LDA predicts that NbAsP (C2/m) has a calculated electronic band gap of 0.00 eV.
HSE06 predicts that PtZn3 (P4/mmm) has a calculated electronic band gap of 0.00 eV.
r2SCAN gives CsVI₃ (P6₃/mmc) (remark: not the ground state) a calculated electronic band gap of 1.66 eV.
HSE06 predicts that PtAl7 (P2/m) has a calculated electronic band gap of 0.00 eV.
HSE06 predicts that SO₃ (P6₃22) has a calculated electronic band gap of 0.90 eV.
r2SCAN+D3(BJ)-ATM predicts that LaTaO4 (Cmc21) has a calculated electronic band gap of 3.89 eV.
HSE06 gives HfAu (Pmma) a calculated electronic band gap of 0.00 eV.
SCAN+rVV10 gives ordered Cd₀.₅Zn₀.₅SiP₂ (I4̄) a calculated electronic band gap of 1.69 eV.